CuZn3 (Cmcm, No. 63) by DFT (r2SCAN) -> product of resistivity and electron mean free path along the least favourable axis 9.27 ×10⁻¹⁶ Ω m²
Fe3PtP8 (P2/m, No. 10) by DFT (r2SCAN) -> product of resistivity and electron mean free path along the least favourable axis 467 ×10⁻¹⁶ Ω m²